First-principles data

Crystal	Symmetry	Functional	Calculated direct gap E_g^dir [eV]
Cu3(BO3)2 (copper orthoborate)	P-1	r²SCAN+U+rVV10	2.11